Computed values

1. ordered BaCl1.5Br0.5 (P-3m1, No. 164): DFT-PBEsol hole effective mass (harmonic mean over directions) 0.925 m₀, elastic tensor component C11 54.52 GPa, elastic tensor component C12 57.19 GPa, elastic tensor component C13 15.69 GPa, elastic tensor component C33 22.25 GPa
2. Al2Ga2ZnMgO8 (Imm2, No. 44), biaxial ε∥ = -1%, (001) plane: DFT-PBEsol (remark: doubtful) hole effective mass (harmonic mean over directions) 1.980 m₀
3. BAlN2 (Pca21): GLLB-SC hole effective mass (harmonic mean over directions) 0.689 m₀
4. Ge5S4Se6 (C2/m): r2SCAN+D3(BJ) (remark: doubtful: the gap is so narrow that the bands may be inverted) hole effective mass (harmonic mean over directions) 0.372 m₀
5. Zn3Mg2S2Te3 (R3m, No. 160), -2% axial strain in the [1-100] direction: DFT-r2SCAN hole effective mass (harmonic mean over directions) 0.327 m₀, energy difference ΔE with respect to the unstrained lattice 2.155 meV per atom, uniaxial tensile stress (negative in compression) -1.234 GPa
6. Sc2Sr3O6 (I4/mmm, No. 139), +4.5% [100]/[001] shear strain: DFT-r2SCAN hole effective mass (harmonic mean over directions) 1.302 m₀, energy difference ΔE with respect to the unstrained lattice 4.729 meV per atom, shear stress τ 2.232 GPa
7. InAl4As4Sb (I-4m2), +2.4% biaxial strain in the (001) plane, other dimensions held: DFT-r2SCAN hole effective mass (harmonic mean over directions) 0.203 m₀, energy difference ΔE with respect to the unstrained lattice 13.08 meV per atom, ⟨σ∥⟩ (tension positive) 3.317 GPa
8. cinnabar-type mercuric selenide, with the lattice vectors of HgS: TASK hole effective mass (harmonic mean over directions) 0.803 m₀ [measured: unstrained HgSe (zinc blende, F-43m): hole mass = 0.78 m_e]
9. TiSrN2O8 (C2/c, No. 15), (100)-plane biaxial strain: -3.6%, cell clamped out of plane: DFT-r2SCAN (remark: doubtful) hole effective mass (harmonic mean over directions) 1.490 m₀
10. HgAg2SiOTe3 (Cm, No. 8): DFT-PBEsol (remark: doubtful: the gap is so narrow that the bands may be inverted) hole effective mass (harmonic mean over directions) 0.302 m₀
11. ZrPbP2O8 (C2/m, No. 12): rSCAN (remark: doubtful) hole effective mass (harmonic mean over directions) 3.332 m₀
12. Pd4Te3SeCl8 (Cm): r2SCAN+D3(BJ) hole effective mass (harmonic mean over directions) 1.164 m₀
13. C5H12S4 (I-4, No. 82): v2-sregTM (remark: doubtful) hole effective mass (harmonic mean over directions) 3.304 m₀
14. AuCuCs2I6 (I4/mmm, No. 139): TASK hole effective mass (harmonic mean over directions) 0.445 m₀
15. calcium disulfide (Pa-3, No. 205): vdW-DF-C09 hole effective mass (harmonic mean over directions) 0.961 m₀, G_VRH 14.34 GPa, polycrystalline Young's modulus (Hill) 39.33 GPa, energy relative to the Pna21 phase 26.30 meV per atom, VRH Poisson's ratio 0.371
16. C22H14N2O2S (C2/c, No. 15), biaxial ε∥ = +0.8%, (100) plane: r2SCAN+D4 (remark: doubtful) hole effective mass (harmonic mean over directions) 7.097 m₀
17. C3H12InN (R3m, No. 160), pressurized to 3 GPa: r2SCAN+D3(BJ) (remark: doubtful) hole effective mass (harmonic mean over directions) 1.232 m₀
18. ZnCdMg2Te4 (Pm, No. 6): DFT-r2SCAN hole effective mass (harmonic mean over directions) 0.324 m₀
19. Al2Ga3InN6 (C222, No. 21): SG4 hole effective mass (harmonic mean over directions) 0.419 m₀
20. Sr10N4SeS3 (P1), -3% biaxial strain in the (010) plane: AM05 hole effective mass (harmonic mean over directions) 1.662 m₀
21. Al3GaB2N6 (P3m1, No. 156), pressurized to 2.5 GPa: DFT-PBEsol hole effective mass (harmonic mean over directions) 0.834 m₀
22. Zn3Hg5S8 (Pm): mBJ hole effective mass (harmonic mean over directions) 0.491 m₀
23. C10H6F6N2O2 (P-1, No. 2), pressurized to 4 GPa: r2SCAN+D4 hole effective mass (harmonic mean over directions) 2.696 m₀
24. SnC2N2Te2 (P-1, No. 2): DFT (LDA) hole effective mass (harmonic mean over directions) 0.426 m₀
25. C2H4N4 (Cc, No. 9): PBEsol+D3 (remark: doubtful) hole effective mass (harmonic mean over directions) 4.000 m₀
26. CuLu3O6 (P-1, No. 2), +3% axial strain in the [010] direction: DFT-PBEsol (remark: doubtful) hole effective mass (harmonic mean over directions) 1.345 m₀
27. BeGa2Te4 (I-4), -1% biaxial strain in the (001) plane: DFT-r2SCAN hole effective mass (harmonic mean over directions) 0.262 m₀, energy difference ΔE with respect to the unstrained lattice 1.385 meV per atom, ⟨σ∥⟩ (tension positive) -0.733 GPa
28. potassium thioarsenate (I-43m, No. 217), with the lattice vectors of Rb3AsS4: r2SCAN+D3(BJ)-ATM hole effective mass (harmonic mean over directions) 1.699 m₀
29. AsTaO4 (Cmc21, No. 36): DFT-PBEsol (remark: doubtful) hole effective mass (harmonic mean over directions) 1.775 m₀
30. ZnAs2Te (R3m, No. 160), biaxial ε∥ = -0.5%, (0001) plane: v2-sregTM hole effective mass (harmonic mean over directions) 0.241 m₀
31. Mg2Si2SbPAs2 (C2, No. 5): EV93 hole effective mass (harmonic mean over directions) 0.290 m₀
32. weberite CrNiNa2F7, biaxial ε∥ = -1.5%, (001) plane: DFT-r2SCAN (remark: doubtful) hole effective mass (harmonic mean over directions) 6.918 m₀